Simulation summary

Crystal; Symmetry; System; Method; Remark; Result
ordered Ge₀.₂₅Si₀.₇₅C; P4̄m2; uniaxial [001] strain of +3%, laterally clamped; GGA-PBEsol; -; "E(ε) − E(0) 10.94 meV/atom; axial stress under uniaxial loading (tensile positive) 10.84 GPa"
palladium diselenide; P2₁/c; -1% biaxial strain parallel to (001); LDA; -; "E(ε) − E(0) 9.708 meV/atom; average in-plane stress (tensile positive) -0.999 GPa"
SrY₂F₈; C2/m; uniaxially strained by -1% along [001]; rev-vdW-DF2; -; "E(ε) − E(0) 0.569 meV/atom; axial stress under uniaxial loading (tensile positive) -1.350 GPa"
ordered Sn₀.₁Ge₀.₃Si₀.₆; R3m; -1.2% biaxial strain parallel to (0001); GFN1-xTB (tight binding); -; "E(ε) − E(0) 3.044 meV/atom; average in-plane stress (tensile positive) -1.705 GPa"
GeSi₂; I4₁/amd; +2.4% biaxial strain parallel to (001); GFN1-xTB (tight binding); -; "E(ε) − E(0) 9.146 meV/atom; average in-plane stress (tensile positive) 2.596 GPa"
BaLaAgS₃; Cmcm; uniaxially strained by -3% along [001]; MACE-MPA-0 (machine-learned potential); -; "E(ε) − E(0) 5.086 meV/atom; axial stress under uniaxial loading (tensile positive) -2.056 GPa"
LuScAu₂O₆; P2/m; +4.5% biaxial strain parallel to (100); GGA-PBEsol; -; "E(ε) − E(0) 53.89 meV/atom; average in-plane stress (tensile positive) 13.47 GPa"
ordered CdGeAs₀.₅P₁.₅; C2; uniaxially strained by -2% along [100]; SG4; -; "E(ε) − E(0) 2.064 meV/atom; axial stress under uniaxial loading (tensile positive) -1.393 GPa"
trirutile zinc tantalate; -; uniaxially strained by +1.5% along [001]; MACE-MPA-0 (machine-learned potential); -; "E(ε) − E(0) 2.262 meV/atom; axial stress under uniaxial loading (tensile positive) 4.039 GPa"
Fr₂RbH₃; I4/mmm; -2% biaxial strain parallel to (100); GGA-PBEsol; -; "E(ε) − E(0) 1.759 meV/atom; average in-plane stress (tensile positive) -0.486 GPa"
C40 tungsten disilicide; -; uniaxially strained by -0.8% along [112̄0]; SCAN; -; "E(ε) − E(0) 1.139 meV/atom; axial stress under uniaxial loading (tensile positive) -3.347 GPa"
Pb₃MgSe₂Te₂; R3m; -1% biaxial strain parallel to (101̄0); GGA-PBEsol; -; "E(ε) − E(0) 1.424 meV/atom; average in-plane stress (tensile positive) -0.796 GPa"
beryllium hydride; I4̄2d; uniaxially strained by -1.2% along [100]; optB86b-vdW; -; "E(ε) − E(0) 0.304 meV/atom; axial stress under uniaxial loading (tensile positive) -0.689 GPa"
M'-type gadolinium tantalate; -; -1% biaxial strain parallel to (001); PET-OMat-S (machine-learned potential); -; "E(ε) − E(0) 1.920 meV/atom; average in-plane stress (tensile positive) -2.422 GPa"
MgCdInBi; Pmmm; uniaxially strained by -2.4% along [001]; MACE-MPA-0 (machine-learned potential); doubtful: it relaxed to a cell whose proportions differ from the given one's by over 8%; "E(ε) − E(0) 0.895 meV/atom; axial stress under uniaxial loading (tensile positive) -0.425 GPa"
ordered Mg₀.₅Hg₀.₅Se₀.₇₅Te₀.₂₅; P3m1; +2% biaxial strain parallel to (0001), zero out-of-plane strain; r²SCAN; -; "E(ε) − E(0) 7.422 meV/atom; average in-plane stress (tensile positive) 1.919 GPa"
Cs₂AgAuTe₂; P6̄m2; uniaxially strained by -0.5% along [0001]; GGA-PBEsol; -; "E(ε) − E(0) 0.086 meV/atom; axial stress under uniaxial loading (tensile positive) -0.156 GPa"
GeO2; Ima2; +1% uniaxial strain along [100]; r2SCAN+SOC; -; "E(ε) − E(0) 0.298 meV/atom; axial stress under uniaxial loading (tensile positive) 0.512 GPa"
WSTe; P3̄m1; +0.8% biaxial strain parallel to (0001); PET-MAD-S 1.6+D3(BJ) (machine-learned potential); -; "E(ε) − E(0) 1.521 meV/atom; average in-plane stress (tensile positive) 1.382 GPa"
1T-hafnium disulfide; P3̄m1; uniaxially strained by +3.6% along [11̄00]; rev-vdW-DF2; -; "E(ε) − E(0) 11.40 meV/atom; axial stress under uniaxial loading (tensile positive) 4.676 GPa"
cubic zinc sulfide; -; -3% biaxial strain parallel to (111), zero out-of-plane strain; Stillinger-Weber (force field); -; "E(ε) − E(0) 28.47 meV/atom; average in-plane stress (tensile positive) -9.767 GPa"
zinc hexafluorotitanate; Fm3̄m; +1.5% biaxial strain parallel to (001); GGA-PBEsol; -; "E(ε) − E(0) 4.046 meV/atom; average in-plane stress (tensile positive) 2.800 GPa"
Ca₂Y₂AgAuTe₆; Amm2; -2% biaxial strain parallel to (001); r²SCAN; -; "E(ε) − E(0) 5.804 meV/atom; average in-plane stress (tensile positive) -1.610 GPa"
WC-type zirconium monosulfide; -; -2% biaxial strain parallel to (101̄0); HISS; -; "E(ε) − E(0) 14.11 meV/atom; average in-plane stress (tensile positive) -6.642 GPa"
Al3P2As; Imm2; +1.5% biaxial strain in the (100) plane; optB88-vdW; -; "E(ε) − E(0) 4.936 meV/atom; average in-plane stress (tensile positive) 2.418 GPa"
hafnium trisulfide; P2₁/m; uniaxially strained by -1.5% along [010]; r2SCAN+D3(BJ); -; "E(ε) − E(0) 2.464 meV/atom; axial stress under uniaxial loading (tensile positive) -2.540 GPa"
GaAlS₂Se; Cm; -0.5% biaxial strain parallel to (100); SG4; -; "E(ε) − E(0) 0.379 meV/atom; average in-plane stress (tensile positive) -0.437 GPa"
Pb₃SnSe₄; R3̄m; -3% biaxial strain parallel to (0001); GGA-PBEsol; -; "E(ε) − E(0) 12.06 meV/atom; average in-plane stress (tensile positive) -2.329 GPa"
ordered Mg₀.₂₅Cd₀.₇₅S; P4̄3m; -2.4% biaxial strain parallel to (001); MS2; -; "E(ε) − E(0) 4.866 meV/atom; average in-plane stress (tensile positive) -1.278 GPa"
ZnSiSb2; I-42d; +1% biaxial strain in the (100) plane, other dimensions held; SevenNet-0+D3(BJ) (machine-learned potential); -; "E(ε) − E(0) 1.981 meV/atom; average in-plane stress (tensile positive) 1.140 GPa"
aluminum nitride; F4̄3m; uniaxially strained by -1% along [110]; GGA-PBEsol; -; "E(ε) − E(0) 1.054 meV/atom; axial stress under uniaxial loading (tensile positive) -3.188 GPa"
YAgSeS; P3m1; +1% biaxial strain parallel to (0001), zero out-of-plane strain; MS-B86bl; -; "E(ε) − E(0) 1.801 meV/atom; average in-plane stress (tensile positive) 1.263 GPa"